compound	method	Mo-N separation at the saddle point for the dissociating bond [Å]	N···H distance in the TS geometry (bond making) [Å]	transition-state imaginary-mode wavenumber with immobile slab atoms, sign dropped [cm-1]	q_Bader(ads) at the TS [e]	ZPVE correction to the forward barrier height [eV]
reaction Mo((CH3)3CN)2(N(CH3)2)2(NH)* + H* → Mo((CH3)3CN)2(N(CH3)2)(NH)* + HN(CH3)2* on Mo/N-terminated β-Mo2N(001)	rev-vdW-DF2	2.44	1.33	1033	-1.11	0.03